Calculated properties

When In4AuSb4As (Imm2) is calculated with MACE-MPA-0 (machine-learned potential), the shear modulus (Hill average) is 16.15 GPa, the Young's modulus (Hill average) is 43.15 GPa, the highest zone-centre vibration of the computed cell is 186.1 cm⁻¹, the energy of mixing from In4AuSb5 and In4AuAs5 in the Imm2 structure is 19.86 meV/atom, the Poisson's ratio (Hill average) is 0.336 and the longitudinal speed of sound in a polycrystal is 3.288 km/s.
We ran hybrid DFT (HSE06) on MgCdSTe (P3m1) (+0.5% strain applied along the [0001] axis) and found that its lowest optical phonon at the zone centre (negative if imaginary) is 43.25 cm⁻¹.
When WRhPtNi (I-4m2) is calculated with DFT (r2SCAN), the resistivity from phonons at 300 K (in the basal plane) is 13.89 μΩ cm, the resistivity from phonons at 300 K (along c) is 11.28 μΩ cm, the electron-phonon coupling constant λ is 0.283 and the electrons' mean free path at 300 K is 8.732 nm.
We ran hybrid DFT (HSE06) on TiZrGeSe6 (R3) (remark: doubtful: it includes the strain energy of another functional's geometry) and found that its formation energy is -0.92 eV/atom.